DFT results

Compound; Space group; Method; Magnitude of e²qQ/h at the Al site [MHz]; Highest ν_NQR(Al) [MHz]
orthorhombic TiAu₆Al₂; No. 69; DFT-r2SCAN; 2.15; 0.600